r2SCAN + SOC gives orthorhombic ScCuPbSe₂S (Cmcm) a valence spin splitting of 0.00 meV, a valence spin splitting coefficient α of 0.00 eV Å, a conduction spin splitting of 0.00 meV and a conduction spin splitting coefficient α of 0.00 eV Å.

r2SCAN + SOC predicts that orthorhombic HgCs₂Cl₄ (Pnma) has a valence spin splitting of 0.00 meV, a valence spin splitting coefficient α of 0.00 eV Å, a conduction spin splitting of 0.00 meV and a conduction spin splitting coefficient α of 0.00 eV Å.

r2SCAN + SOC predicts that rhombohedral CeBa₄S₆ (R3̄c) has a valence spin splitting of 0.00 meV, a valence spin splitting coefficient α of 0.00 eV Å, a conduction spin splitting of 0.00 meV and a conduction spin splitting coefficient α of 0.00 eV Å.

r2SCAN + SOC predicts that triclinic FeGeSi₃₀ (P1) has a valence spin splitting of 0.00 meV and a conduction spin splitting of 0.00 meV.

r2SCAN + SOC predicts that KMgInP2 (C2/m) has a valence spin splitting of 0.00 meV, a valence spin splitting coefficient α of 0.00 eV Å, a conduction spin splitting of 0.00 meV and a conduction spin splitting coefficient α of 0.00 eV Å.

r2SCAN + SOC predicts that monoclinic SnLiKSe₂ (C2/m) has a valence spin splitting of 0.00 meV, a valence spin splitting coefficient α of 0.00 eV Å, a conduction spin splitting of 0.00 meV and a conduction spin splitting coefficient α of 0.00 eV Å.

r2SCAN + SOC gives rhombohedral Mg₂Y₃Sb₃O₁₄ (R3̄m) a valence spin splitting of 0.00 meV, a valence spin splitting coefficient α of 0.00 eV Å, a conduction spin splitting of 0.00 meV and a conduction spin splitting coefficient α of 0.00 eV Å.

r2SCAN + SOC gives Ca3HgF8 (Pm-3m) a valence spin splitting of 0.00 meV, a valence spin splitting coefficient α of 0.00 eV Å, a conduction spin splitting of 0.00 meV and a conduction spin splitting coefficient α of 0.00 eV Å.

r2SCAN + SOC gives Rb2SCl4 (I4/mmm) a valence spin splitting of 0.00 meV, a valence spin splitting coefficient α of 0.00 eV Å, a conduction spin splitting of 0.00 meV and a conduction spin splitting coefficient α of 0.00 eV Å.

r2SCAN + SOC gives triclinic C₈H₁₈N₂O₄ (P1̄) a valence spin splitting of 0.00 meV, a valence spin splitting coefficient α of 0.00 eV Å, a conduction spin splitting of 0.00 meV and a conduction spin splitting coefficient α of 0.00 eV Å.

r2SCAN + SOC predicts that triclinic C₁₀H₁₆N₄O₈P₂ (P1̄) has a valence spin splitting of 0.00 meV, a valence spin splitting coefficient α of 0.00 eV Å, a conduction spin splitting of 0.00 meV and a conduction spin splitting coefficient α of 0.00 eV Å.

r2SCAN + SOC predicts that HgCdSe2 (P-4m2) has a valence spin splitting of 5 meV, a conduction spin splitting of 5 meV and a conduction spin splitting coefficient α of 0.94 eV Å.

r2SCAN + SOC predicts that monoclinic YLiGe₂O₆ (C2/c) has a valence spin splitting of 0.00 meV, a valence spin splitting coefficient α of 0.00 eV Å, a conduction spin splitting of 0.00 meV and a conduction spin splitting coefficient α of 0.00 eV Å.

r2SCAN + SOC gives monoclinic C₆H₁₄N₈O₂ (C2/c) a valence spin splitting of 0.00 meV, a valence spin splitting coefficient α of 0.00 eV Å, a conduction spin splitting of 0.00 meV and a conduction spin splitting coefficient α of 0.00 eV Å.

r2SCAN + SOC gives tetragonal Cu₂AgPS₄ (I4̄2m) a valence spin splitting of 0.00 meV, a valence spin splitting coefficient α of 0.12 eV Å and a conduction spin splitting of 0.00 meV.

r2SCAN + SOC gives monoclinic PbCaBr₄ (P2/m) a valence spin splitting of 0.00 meV, a valence spin splitting coefficient α of 0.00 eV Å, a conduction spin splitting of 0.00 meV and a conduction spin splitting coefficient α of 0.00 eV Å.